Computed values

SnGa₂ZnP₄ (Pm, No. 6) | HSE06 | mean atomic volume: 22 A^3/atom
NbTaO₂Br₄ (P1, No. 1) | r2SCAN+D4 | mean atomic volume: 23 A^3/atom